DFT results

formula & symmetry & theory & bulk modulus [GPa] \\
\hline
Tl$_3$InS$_2$ & C2/m & r2SCAN+rVV10 & 21 \\
Sc$_{11}$Ir$_4$In$_9$ & Cmmm & r2SCAN+rVV10 & 94 \\